Simulation summary

amorphous InGaZnO4 of low density (5.24 g/cm³), O atom (bonded to 1 In and 2 Ga; 2.76 Å from the defect) at an O vacancy holding one H (charge -1; as H on metal; the missing O was bonded to 1 Ga and 2 Zn; nearest metals Zn at 1.3 Å, Zn at 1.6 Å, Ga at 1.7 Å, In at 3.1 Å and Zn at 3.5 Å) by r2SCAN (remark: such values missed their lab check; a learned potential made the glass; metals trap two of the electrons, and in HSE06 such forms are almost never as stable as charge +1) → ¹⁷O NMR quadrupolar coupling parameter C_Q 5.81 MHz, EFG tensor asymmetry 0.71